DFT results

La2Pt4ZnGa3 (P-4m2); DFT-r2SCAN; imaginary dielectric function ε2 (interband only) at 3 eV: 11; imaginary dielectric function ε2 (interband only) at 5 eV: 7.8
HfNbGe (Pnma, No. 62); DFT-r2SCAN; imaginary dielectric function ε2 (interband only) at 0.5 eV: 48; imaginary dielectric function ε2 (interband only) at 0.75 eV: 47; imaginary dielectric function ε2 (interband only) at 1 eV: 32; imaginary dielectric function ε2 (interband only) at 1.25 eV: 30; imaginary dielectric function ε2 (interband only) at 1.5 eV: 25; imaginary dielectric function ε2 (interband only) at 2 eV: 20